DFT results

DFT (r2SCAN) gives an O atom (bonded to 3 In and 1 Zn; 3.71 Å from the defect) at interstitial H (charge +1; as a hydroxyl; nearest metals Zn at 2.2 Å, In at 2.6 Å, In at 2.7 Å, In at 2.7 Å and In at 2.9 Å) in amorphous indium zinc oxide with an atomic In:Zn ratio of 1:1 (remark: not checked against measurements; a learned potential made the glass; without the cell's charged background, about 0.2 eV higher per unit of positive charge; with the core hole its sign may differ) an initial-state O 1s core-level binding energy shift relative to the O average in the defect-free film of -0.09 eV and an O 1s BE shift (initial state only, same atom, defective minus pristine) of -0.01 eV. DFT (r2SCAN) predicts that an O atom (bonded to 1 In and 3 Zn; 2.79 Å from the defect) at an O vacancy with one H 2.9 Å away (charge -1; as H on metal; the missing O was bonded to 4 Zn; the metals nearest to the vacant site are Zn at 1.5 Å, Zn at 1.6 Å, Zn at 1.8 Å, Zn at 2.3 Å and Zn at 3.2 Å) in amorphous indium zinc oxide with an atomic In:Zn ratio of 1:2 (remark: not checked against measurements; a learned potential made the glass; it may ionize in a larger cell; metals trap two of the electrons, and in HSE06 such forms are almost never as stable as charge +1; without the cell's charged background, about 0.2 eV higher per unit of positive charge; with the core hole its sign may differ) has an initial-state O 1s core-level binding energy shift relative to the O average in the defect-free film of 0.01 eV and an O 1s BE shift (initial state only, same atom, defective minus pristine) of -0.04 eV. DFT (r2SCAN) predicts that an O atom (bonded to 1 Ga and 2 Zn; 2.75 Å from the defect) at an O vacancy holding two H (charge 0; as two H on metals; the missing O was bonded to 2 Ga and 1 Zn; nearest metals Ga at 2.0 Å, Zn at 2.0 Å, Ga at 2.3 Å, Ga at 3.2 Å and Ga at 3.2 Å) in amorphous gallium zinc oxide with an atomic Ga:Zn ratio of 2:1 (remark: not checked against measurements; a learned potential made the glass; with the core hole its sign may differ) has an initial-state O 1s core-level binding energy shift relative to the O average in the defect-free film of -0.58 eV and an O 1s BE shift (initial state only, same atom, defective minus pristine) of -0.35 eV. DFT (r2SCAN) predicts that an O atom (bonded to 2 In and 1 Zn; to 3 In and 1 Zn without the defect; 3.88 Å from the defect) at interstitial H (charge -1; as a hydroxyl; nearest metals Zn at 2.4 Å, In at 2.6 Å, In at 2.7 Å, In at 3.0 Å and In at 3.3 Å) in amorphous 4:1:1 indium-gallium-zinc oxide (remark: not checked against measurements; a learned potential made the glass; metals trap two of the electrons, and in HSE06 such forms are almost never as stable as charge +1; includes a lasting rearrangement of the glass; without the cell's charged background, about 0.2 eV higher per unit of positive charge; with the core hole its sign may differ) has an initial-state O 1s core-level binding energy shift relative to the O average in the defect-free film of -0.37 eV and an O 1s BE shift (initial state only, same atom, defective minus pristine) of -0.09 eV. DFT (r2SCAN) gives an O atom (bonded to 3 In and 1 Ga; to 3 In without the defect; 2.28 Å from the defect) at interstitial H (charge -1; as a hydroxyl; nearest metals In at 2.5 Å, In at 2.5 Å, In at 2.6 Å, In at 2.8 Å and Ga at 3.0 Å) in amorphous In-Ga oxide (In:Ga = 1:1) (remark: not checked against measurements; a learned potential made the glass; metals trap two of the electrons, and in HSE06 such forms are almost never as stable as charge +1; includes a lasting rearrangement of the glass; without the cell's charged background, about 0.2 eV higher per unit of positive charge; with the core hole its sign may differ) an initial-state O 1s core-level binding energy shift relative to the O average in the defect-free film of -0.30 eV and an O 1s BE shift (initial state only, same atom, defective minus pristine) of -0.10 eV. DFT (r2SCAN) gives an O atom (bonded to 4 In; 2.70 Å from the defect) at an O vacancy (charge 0; the missing O was bonded to 4 In; nearest metals In at 1.9 Å, In at 1.9 Å, In at 2.3 Å, In at 2.4 Å and In at 3.8 Å) in amorphous indium zinc oxide with an atomic In:Zn ratio of 5:1 (remark: not checked against measurements; a learned potential made the glass; it may ionize in a larger cell; with the core hole its sign may differ) an initial-state O 1s core-level binding energy shift relative to the O average in the defect-free film of 0.10 eV and an O 1s BE shift (initial state only, same atom, defective minus pristine) of 0.12 eV. DFT (r2SCAN) gives an O atom (bonded to 2 Ga and 2 Zn; 3.96 Å from the defect) at interstitial H (charge -1; as a hydroxyl; nearest metals Ga at 2.3 Å, Zn at 2.4 Å, Zn at 2.6 Å, Zn at 2.7 Å and Zn at 3.0 Å) in amorphous gallium zinc oxide with an atomic Ga:Zn ratio of 1:2 (remark: not checked against measurements; a learned potential made the glass; metals trap two of the electrons, and in HSE06 such forms are almost never as stable as charge +1; includes a lasting rearrangement of the glass; without the cell's charged background, about 0.2 eV higher per unit of positive charge; with the core hole its sign may differ) an initial-state O 1s core-level binding energy shift relative to the O average in the defect-free film of 0.68 eV and an O 1s BE shift (initial state only, same atom, defective minus pristine) of -0.14 eV. DFT (r2SCAN) gives an O atom (bonded to 4 In; 2.80 Å from the defect) at interstitial H (charge -1; as a hydroxyl; nearest metals In at 2.6 Å, In at 2.7 Å, In at 2.8 Å, In at 2.8 Å and In at 2.9 Å) in amorphous In₂O₃ (remark: not checked against measurements; a learned potential made the glass; metals trap two of the electrons, and in HSE06 such forms are almost never as stable as charge +1; includes a lasting rearrangement of the glass; without the cell's charged background, about 0.2 eV higher per unit of positive charge; with the core hole its sign may differ) an initial-state O 1s core-level binding energy shift relative to the O average in the defect-free film of 0.19 eV and an O 1s BE shift (initial state only, same atom, defective minus pristine) of -0.10 eV.